First-principles data

AgLiIn$_{2}$Se$_{4}$ [I$\bar{4}$] by DFT (PBEsol) -> atomic volume 26.5 Å³ per atom